{"formula": "Ca3Mg2Au2As4", "sg": "P-3m1, trigonal", "case": "temperature: 300", "xc": "Boltzmann equation in PET-MAD, on a structure that the potential relaxed and DFT didn't", "relative weight of the Wigner coherence term in κ_lat at 300 K (BTE with an ML interatomic potential) [%]": 8, "relative contribution of four-phonon processes to the scattering of heat-carrying modes at 300 K, from the Boltzmann transport equation with a machine-learned potential [%]": 13, "κ-weighted median phonon MFP (MLIP, BTE, 300 K) [nm]": 7.5}
{"formula": "CsKO", "sg": "P2_1/c, monoclinic", "xc": "DFT-r2SCAN", "computed Eg [eV]": 1.61}
{"formula": "olivine-type Mg2SiSe4", "xc": "r2SCAN+rVV10", "pressure dependence of the mean index of refraction d⟨n⟩/dP [10⁻³ per GPa]": 9.28, "stress-optical constant C_max [per TPa]": 5.4, "maximum acousto-optic figure of merit M2 for longitudinal waves [10⁻¹⁵ s³/kg]": 3.99, "maximum Brillouin figure of merit n⁷p²/(ρv) [10⁻⁹ m² s/kg]": 180}
{"formula": "Zn2P2Se6 (zinc phosphorus triselenide)", "sg": "R-3, rhombohedral", "xc": "a fit to the RPA's screening (on r2SCAN's bands)", "range-separation parameter μ [Å⁻¹]": 1.24}
{"formula": "K2Ti6O13 (potassium hexatitanate)", "sg": "C2/m, monoclinic", "xc": "HSE06, on the structure from r2SCAN", "HSE06 electronic dielectric constant": 3.68}
{"formula": "NaBiTi2O6 (sodium bismuth titanate)", "sg": "R3, rhombohedral", "observed": "Na0.5Bi0.5TiO3 (alloy, rhombohedral perovskite, R3c): density = 6.01 g/cm³ (ceramic, X-ray density, powder XRD Rietveld)", "xc": "DFT-r2SCAN", "calculated density [g/cm3]": 5.99, "signed distance to the hull of all other phases (positive above) [meV atom⁻¹]": 12, "energy of cohesion [eV per atom]": 5.62}
{"formula": "CuFe3O6", "sg": "C2/m, monoclinic", "xc": "r2SCAN+U", "largest local moment [μ_B]": 3.93, "net magnetization [T]": 1.41, "magnitude of the spin polarization at the Fermi level [%]": 100, "ferromagnetic stabilization energy relative to the lowest competing magnetic order [meV per magnetic atom]": 21}
{"formula": "NaSiAs", "sg": "P6_3mc, hexagonal", "xc": "DFT-r2SCAN", "computed direct gap Eg^dir [eV]": 1.58}
{"formula": "Na6MgCH4I8", "sg": "Pmm2, orthorhombic", "xc": "DFT-r2SCAN", "volume [A^3/atom]": 28.9}
{"formula": "hexagonal sodium antimonide", "sg": "P6_3/mmc, hexagonal", "xc": "r2SCAN+rVV10", "wavenumber of the lowest optical phonon at the Γ point [cm-1]": 47, "wavenumber of the highest vibrational mode at the Brillouin zone center with TO–LO splitting [cm-1]": 209}
{"formula": "CaZn(SCN)4", "sg": "I-4, tetragonal", "xc": "DFT-r2SCAN", "remark": "without LO-TO splitting", "highest optical phonon frequency at Γ [cm-1]": 2170}
{"formula": "LiTl2VO4", "sg": "Cmc2_1, orthorhombic", "xc": "r2SCAN+rVV10", "calculated density [g/cm3]": 6.88, "signed distance to the hull of all other phases (positive above) [meV atom⁻¹]": 40, "energy of cohesion [eV per atom]": 4.78}
{"formula": "Bi2SeS2", "sg": "P-3m1", "xc": "r2SCAN+rVV10", "calculated density [g/cm3]": 6.77, "energy of cohesion [eV per atom]": 3.20}
{"formula": "K5InB6O12", "sg": "C2, monoclinic", "xc": "DFT-HSE06", "computed Eg [eV]": 4.22}
{"formula": "Mg2PdSi2", "sg": "I4_1/amd, tetragonal", "xc": "DFT-PBEsol", "volume [A^3/atom]": 16.8}
{"formula": "PON (phosphorus oxynitride)", "sg": "P1, triclinic", "xc": "DFT-r2SCAN", "calculated density [g/cm3]": 2.96, "signed distance to the hull of all other phases (positive above) [meV atom⁻¹]": 24, "energy of cohesion [eV per atom]": 4.93}
{"formula": "ZrHg3Cd5", "sg": "Fmm2", "xc": "r2SCAN+rVV10", "magnetization M [Bohr magnetons per atom]": 0.00}
{"formula": "scheelite-type samarium arsenate", "xc": "DFT-r2SCAN", "εs": 12.1}
{"formula": "ZrBrCl4", "sg": "P-1, triclinic", "xc": "optB86b-vdW", "ΔHf [eV per atom]": -1.66}
{"formula": "NaAlF4 (sodium tetrafluoroaluminate)", "sg": "Cmcm, orthorhombic", "xc": "r2SCAN, of the electrons alone, at long wavelengths", "linear birefringence": 0.005, "optical index n": 1.353}
{"formula": "rhombohedral cesium germanium iodide", "xc": "an optimally tuned hybrid (PBE-based)", "tuned short-range Fock exchange fraction α [%]": 41.0, "quadratic spread of the Wannier function used to tune the functional [Å²]": 2.65}
{"formula": "PbSc2Br4Cl4", "sg": "C2/m", "xc": "rev-vdW-DF2", "ΔHf [eV per atom]": -1.74}
{"formula": "HfZnAl2", "sg": "P3_121, trigonal", "xc": "DFT-r2SCAN", "volume [A^3/atom]": 16.4}
{"formula": "LaBr (lanthanum monobromide)", "sg": "P-6m2, hexagonal", "xc": "r2SCAN+rVV10", "calculated density [g/cm3]": 6.27, "energy of cohesion [eV per atom]": 4.40, "Fermi-level density of states [per eV per atom]": 0.468}
{"formula": "RhReAs2Te2", "sg": "P2_12_12, orthorhombic", "xc": "DFT-HSE06", "computed direct gap Eg^dir [eV]": 1.19, "computed Eg (with SOC) [eV]": 0.76}
{"formula": "Pt3HgGa2", "sg": "P6/mmm, hexagonal", "xc": "DFT-r2SCAN", "signed distance to the hull of all other phases (positive above) [meV atom⁻¹]": 42, "Fermi-level density of states [per eV per atom]": 0.29}
{"formula": "ScHfNi2H6", "sg": "Amm2, orthorhombic", "xc": "PBEsol, quasi-harmonic to first order", "mean linear CTE (300–1000 K, PBEsol) [×10⁻⁶ K⁻¹]": 13.6, "PBEsol coefficient of linear thermal expansion (CLTE) at 300 K, averaged over the three axes [×10⁻⁶ K⁻¹]": 9.4, "thermodynamic Gruneisen parameter γth from PBEsol at T = 300 K": 1.47}
{"formula": "SrGeSb", "sg": "Cmcm, orthorhombic", "xc": "DFT-r2SCAN", "calculated density [g/cm3]": 5.32, "energy of cohesion [eV per atom]": 3.34, "Fermi-level density of states [per eV per atom]": 0.568}
{"formula": "W2B3", "sg": "Cmcm", "xc": "DFT-r2SCAN", "ΔHf [eV per atom]": -0.19}
{"formula": "NaLiSn2Cl6", "sg": "R3, rhombohedral", "xc": "DFT-r2SCAN", "volume [A^3/atom]": 28.1}
{"formula": "SrHBr", "sg": "P4/nmm", "xc": "G0W0 with spin-orbit coupling", "computed Eg [eV]": 6.13}
{"formula": "Ba2SrAsN", "sg": "Ama2, orthorhombic", "xc": "a calculation of effective masses (r2SCAN on HSE06's structure, without spin-orbit coupling)", "average hole effective mass [m₀]": 0.37, "electron effective mass for density of states calculations [m₀]": 0.55, "electron effective mass in the lightest direction [m₀]": 0.34, "electron effective mass in the heaviest direction [m₀]": 1.46, "vertical energy gap from the conduction band edge to the next band up [eV]": 0.21, "hole density-of-states effective mass [m₀]": 0.40}